1. NaLiMn$_{3}$S$_{4}$ [Fmm2, #42]: DFT-r2SCAN (remark: the magnetic order is undecided) largest atom-resolved magnetic moment 4.13 μ_B, saturation magnetic polarisation J$_{s}$ 0.00 T, energy of the lowest non-ferromagnetic order relative to the ferromagnetic state -336.1 meV per magnetic atom